Simulation summary

According to RPBE ΔSCF on r2SCAN+rVV10 geometries, a surface Rh atom (bonded to 9 Rh, and to S of the adsorbate; 0.1 Å above the adsorbate-free surface's top heavy atom; one of 2 alike) beside intact adsorbed MeSH on pristine rhodium (111) substrate (areal coverage of 1.01 per square nanometer) (remark: its lab check passed, but had no case like this; at best metastable, as a reacted form is lower) has a Rh 3d5/2 binding energy (referenced to the Fermi level, calibrated to one measured line) of 307.09 eV and an E_B(Rh 3d5/2) − E_B(substrate Rh 3d5/2) of -0.13 eV.